{"formula": "HfSnSi2CGe3", "sg": "Cm", "xc": "BEEF-vdW", "calculated energy band gap [eV]": 0.0}
{"formula": "AgSbS", "sg": "Pmn21", "xc": "PBEsol+SOC", "calculated energy band gap [eV]": 0.0}
{"formula": "ordered Hg0.5Mg0.5Se", "sg": "Cm", "case": "P = 4 GPa", "xc": "PBE0-1/3", "calculated energy band gap [eV]": 2.8}
{"formula": "zinc telluride", "sg": "P63mc", "case": "P = 4 GPa", "experiment": "ZnTe (F-43m) at ambient pressure: band gap = 2.3 eV (300 K)", "xc": "DFT-HSE06", "calculated energy band gap [eV]": 2.6}
{"formula": "CuHg2InS4", "sg": "Cm", "xc": "HISS", "calculated energy band gap [eV]": 1.2}
{"formula": "MgPb3Sn2Se6", "sg": "P3m1", "xc": "r²SCAN+SOC", "calculated energy band gap [eV]": 0.0}
{"formula": "InAl2N3", "sg": "P3m1", "case": "P = 1.5 GPa", "xc": "SOGGA11", "calculated energy band gap [eV]": 1.3}
{"formula": "Fe3GaSn2", "sg": "P6/mmm", "xc": "PBEsol+DMFT", "calculated energy band gap [eV]": 0.0}